Calculations on NaAu(IO3)4 (space group P1) with r2SCAN yield a magnitude of e²qQ/h at the Au site of 187 MHz and a highest nuclear quadrupole resonance frequency of gold of 94.6 MHz.